Calculated properties

Formula, Space group, Theory, Result
Sr(HF2)F, P21/c, r2SCAN+SOC, valence-band spin splitting Δv 0.00 meV; spin-splitting parameter α of the valence band 0.00 eV Å; energy separation of the spin-split conduction bands 0.00 meV; k-linear conduction-band spin-splitting coefficient 0.00 eV Å
LaIr4Sn6, I-42m, DFT-r2SCAN, C_abs/V of a small sphere in water (400–700 nm) 8.2 μm²/μm³; C_abs/V of a small sphere in water (700–1350 nm) 4.3 μm²/μm³
Zr6IrIn, R-3, DFT-r2SCAN, ρ × λ (worst axis) 19.1 ×10⁻¹⁶ Ω m²
Ba3SnTe4, P4/mmm, r2SCAN+rVV10 shifted to the HSE06 gap, long-wavelength limit of the optical refractive index n∞ 3.01; optical permittivity ε_opt 9.05; RI at 589 nm 2.41; long-wavelength refractive-index anisotropy 0.404; birefringence at a wavelength of 589 nm 0.691; direct absorption onset at α = 1 μm⁻¹ 1.39 eV